First-principles data

ZrW2B2 (space group #139) by HSE06 hybrid DFT (remark: doubtful: it includes the strain energy of another functional's geometry) -> formation energy -0.36 eV atom⁻¹